| Crystal | Case | Theory | Bader charge of the reacting Ga atom at the transition state [e] | Bader charge of the reacting H atom at the transition state [e] | Bader charge of the reacting Al atom at the transition state [e] |
|---|---|---|---|---|---|
| hydrogen-covered GaN(0001) | reaction AlCH3(g) + H* → AlH(CH3)* (insertion in a surface bond) at a surface Ga atom, H on three top atoms in four, 1.05 nm² cell | r2SCAN+rVV10 | 1.23 | -0.71 | 2.30 |